Si(100)-2×1 with the dangling bond of every dimer atom saturated by one I, etch step (*Si)2(*SiI)SiI + I2(g) → (*Si)(*SiI)SiI2 + *SiI (I2 breaking the Si-Si back bond), A_cell = 1.18 nm²; r2SCAN+rVV10 (remark: a ligand bridges two atoms, which the equation doesn't show; includes the strain of a crowded layer); dipole change Δμ per cell along the outward surface normal (adsorbed-product state minus starting surface) -0.09 e Å
α-cristobalite SiO2(101) at a single-silanol coverage of 4.9 groups/nm², etch step (*O)Si(OH)3 + H2O(g) + NH3(g) → *OH + NH3(g) + Si(OH)4(g) (H2O breaking the last Si-O back bond, with NH3 as the proton's relay; once the site has reacted with 2 H2O), A_cell = 1.63 nm²; r2SCAN+rVV10; outward dipole difference per cell, μ_final − μ_initial, between the surfaces after and before the step, with any gaseous product desorbed 0.11 e Å